Simulation summary

## La4PdPt3Si4 in C2, +2% biaxial strain in the (001) plane
r2SCAN results
mean atomic volume: 22.7 A^3/atom